Calculated properties

DFT-PBEsol gives LaRe2Si2 (space group Imma, #74) (r2SCAN structure, axes a < b < c) a ballistic conductance per unit area across the (111) plane of 0.276 ×10¹⁵ S/m².

r2SCAN on r2SCAN+rVV10 geometries gives O-for-N substitution at the (21-30) 180° domain wall of wurtzite-structure AlN (an IDB* with a kink every 2½ cells, whose step moves those kinks, at -2% biaxial strain across the polar axis, charge +1, one defect per 81 Å² of wall) (remark: not checked against measurements) a pristine-wall migration barrier for the same area of wall of 1.248 eV.

harmonic transition-state theory on RPBE//rev-vdW-DF2 predicts that the reaction Ru(CH2CHCHCH2)(PhEt)* → Ru(CH2CHCHCH)(PhEt)* + H* on Ru(0001) precovered with 0.6 PhEt per nm² (1.59 nm² cell, PhEt: ethylbenzene) (remark: may be too fast, as any rise to the separated fragments isn't counted; the reactant is unbound in this method, so this means little) has a base-10 logarithm of the forward reaction rate constant in s⁻¹ at 200 °C of 11.5, a base-10 logarithm of the forward reaction rate constant in s⁻¹ at 300 °C of 11.8 and a base-10 logarithm of the forward reaction rate constant in s⁻¹ at 400 °C of 12.1.

ωB97X-D3(BJ) predicts that the reactant complex of the gas-phase reaction Ru(chd)(CO)2 + cyclo[NHSiH2NHSiH2] → RuH(cyclo[NSiH2NHSiH2])(chd)(CO)2 (singlet; second reactant: a molecular model of a silazane ring of two Si; surface modeled: silicon nitride; chd: 1,3-cyclohexadiene) has a scissile H–N bond distance of 1.00 Å, a bond order (Mayer) of the H–N bond broken on going from reactants to products of 0.94, a d(Ru–H) for the bond formed by the reaction of 3.96 Å, a Mayer bond order of the Ru–H bond formed in the reaction of 0.00, a d(Ru–N) for the bond formed by the reaction of 3.61 Å and a Mayer bond order of the Ru–N bond formed in the reaction of 0.02.

RPBE//rev-vdW-DF2 predicts that the reaction of adsorbed MoO2Cl2 with adsorbed H to give adsorbed MoO2Cl and adsorbed HCl on Mo(110) pre-covered with 10.7 H atoms per nm² (1.12 nm² cell) (remark: the layer rearranges into a higher form than its reference, and a lower one may exist; it may split as it lands; only an estimate, as no saddle converged) has an E_act vs. separately adsorbed reactants of 1.69 eV.

HSE06//r2SCAN+rVV10 predicts that Cl-exchanged β-Si3N4(0001) (initially 6.0 OH and 6.0 NH per nm², 0.7 OH per nm² replaced by Cl) (1.50 nm² cell) (remark: the starting surface has a lower form) has a highest occupied state of the slab's upper half relative to the vacuum level of -7.38 eV and a lowest empty level of the top half of the slab, measured from vacuum of -1.23 eV.

HSE06-D3(BJ)//r2SCAN+rVV10 gives MoO2Cl2 adsorbed on a full inhibitor layer of iodoethane (bound by EtI + H* → C2H5* + HI; 4.5 per nm²), less one molecule per cell, on amorphous Al2O3 with 7.2 OH per nm² (1.11 nm² cell) (remark: not checked against measurements; one patch of a glass that a learned potential made; the slab has a lower form) a ΔE_ads for the molecularly adsorbed state (negative = stable) of -1.22 eV.

DFT-r2SCAN predicts that Cu interstitial at the perfect 60° dislocation in Si (space group Fd-3m, #227) (Burgers vector 1/2⟨110⟩, line along ⟨110⟩, glide plane (111), core structure: glide set, with a 5/7 ring and its core atoms paired along the line, one defect per 15.4 Å of line) (remark: this method missed its lab check; the clean dislocation would itself be charged) has a segregation energy to the dislocation for charge state +1, sign chosen so that positive means attraction of 0.50 eV.

r2SCAN+rVV10 predicts that a free-standing HfO2 slab (parent phase: polar orthorhombic Pca21, orientation: (101), cation layers: 6) (polar axis c, with 1 × (F⁻ added on the positive face and O replaced by F on the negative face) per 36 Å² cell) (remark: not checked against measurements; the k-mesh can miss a band edge) has an electron affinity from the bulk CBM at the positive polar surface of 2.42 eV and an electron affinity from the bulk CBM at the negative polar surface of 2.83 eV.

DFT-r2SCAN predicts that Ag migration by the vacancy mechanism in WSi2 (space group I4/mmm) (on Si's site, paired with a vacancy of Si) (remark: not checked against measurements; activation energies built on it missed their lab check) has a migration barrier within the (001) plane of 0.67 eV, an upper-bound activation energy for migration in three dimensions of 1.72 eV and a highest saddle-point energy for solute jumps, relative to the most stable solute–vacancy pair of 0.37 eV.

PBEsol on rescaled r2SCAN geometries (VASP) predicts that interstitial Li at the (110) antiphase boundary in GaP (space group F-43m, #216) (after sliding sideways from the ideal structure, charge +1, relative to its lowest site in the bulk) (remark: not checked against measurements) has a relative energy of the site adjacent to 3 P and 1 Ga atoms at a distance of 1.1 Å from the middle of the fault of 0.138 eV and a segregation energy at a site with 4 phosphorus neighbours, 4.8 Å from the fault centre of -0.011 eV.

detailed balance with unit sticking on r2SCAN+rVV10//rev-vdW-DF2 predicts that SiCl3F adsorbate on CoSi2(111), Si-terminated (remark: the same calculation in rev-vdW-DF2 missed its lab check on binding energies) has a log10(k_des/s⁻¹) at 200 °C of 12.4, a log10(k_des/s⁻¹) at 300 °C of 12.9 and a log10(k_des/s⁻¹) at 400 °C of 13.3.

r2SCAN with HSE06 band edges predicts that Zn on Si's site in 4H-SiC (space group P63mc) (on the 2b site with 4 C neighbours at a mean 1.89 Å, in the growth that favours it most, with chemical potentials relative to the elements of 0 eV for Zn and -0.59 eV for Si) (remark: not checked against measurements) has a defect formation energy ΔHD,q (q = -1, EF = EV) of 5.00 eV, a defect formation energy ΔHD,q (q = -2, EF = EV) of 6.47 eV and a midgap formation energy of 3.33 eV.

transition-state theory on rev-vdW-DF2//r2SCAN+rVV10 gives the reaction Hf(NMe2)4 → C8H23HfN4* + H* (by C-H scission; Hf(NMe2)4 = tetrakis(dimethylamido)hafnium) at a full inhibitor layer of (diethylamino)trimethylsilane (bound by SiMe3(NEt2) → SiC7H18N* + ½ H2; 2.0 per nm²), less one molecule per cell, on clean W(110) (1.48 nm² cell, gas at 10 Pa) (remark: not checked against measurements; an unconfirmed saddle; with estimated vibrations) a log10 of the net turnover frequency in s⁻¹ at 150 °C, neglecting competing reactions of 4.1, a log10 of the net turnover frequency in s⁻¹ at 250 °C, neglecting competing reactions of 4.1 and a log10 of the net turnover frequency in s⁻¹ at 350 °C, neglecting competing reactions of 3.3.

r2SCAN on r2SCAN+rVV10 geometries gives a Si atom (in ClH2Si; bonded to 2 H and Cl, and to O of the surface) of the adsorbed product of the step O-H* + SiH2Cl2 → O-SiH2Cl* + HCl on hydroxyl-terminated wurtzite ZnO(0001) with bridging OH at a surface density of 5.6 nm⁻² (coverage 0.92 per nm²) (remark: the slab has an unscreened polarization field; the product may have lower forms) a ground-state Bader charge of Si of 2.83 e, a Si Bader charge (core-hole state, incl. hole charge) of 2.29 e and a Bader electrons gained by the adsorbate upon core-hole creation (overestimates the charge transfer) of 0.35.

HSE06 on r2SCAN geometries predicts that a Zn atom (bonded to 4 O; 3.78 Å from the defect) at interstitial H (charge +1; as a hydroxyl; nearest metals Ga at 2.4 Å, Zn at 2.4 Å, Zn at 2.6 Å, Ga at 3.2 Å and Zn at 3.4 Å) in amorphous mixed oxide of indium, gallium and zinc in the atomic proportions 1:3:6 (remark: such values missed their lab check; a learned potential made the glass) has a C_Q (e²qQ/h) of ⁶⁷Zn of 23.0 MHz.